DFT results

crystal  symmetry  system  theory  nearest-neighbour Mn–N distance, charge state -1 [Å]  distance of the Mn atom from the lattice site, charge -1 [Å]
indium aluminum nitride InAl7N8  Cm  Mn_In, an ordered alloy  r2SCAN  2.05  0.02